Calculated properties

| compound | system | method | remark | ⁷¹Ga NMR quadrupolar coupling parameter C_Q [MHz] |
|---|---|---|---|---|
| low-density amorphous InGaZnO4 (5.24 g/cm³) | Ga atom (bonded to 4 O; 3.86 Å from the defect) at interstitial H (charge -1; as a hydroxyl; nearest metals Ga at 2.4 Å, Zn at 2.5 Å, Zn at 2.5 Å, In at 2.6 Å and In at 3.1 Å) | LAK on r2SCAN geometries | such values missed their lab check; a learned potential made the glass; metals trap two of the electrons, and in HSE06 such forms are almost never as stable as charge +1; includes a lasting rearrangement of the glass | 15.1 |